Simulation summary

Compound, Space group, System, Functional, Density of states within about 0.4 eV of the Fermi level [states/eV per atom]
Ti2CGe MAX phase, P63/mmc, "Sc substituting for Ti, 1 in 16", vdW-DF-C09, 0.413
Sn3Pt2, P6_3/mmc, "Bi replacing Sn (BiSn) (6-fold site), 5.56% Bi doping", r2SCAN, 0.299